DFT results

HSE06 predicts that RhSnS (P21/c) has a theoretical band gap of 0.6 eV.
r2SCAN+U gives ZrFeCl6 (C2/c) (remark: the magnetic order is undecided) a largest atomic moment of 3.62 μB, a magnetisation of 0.22 T and a lead of parallel spins over the best other order of 0.0 meV per magnetic atom.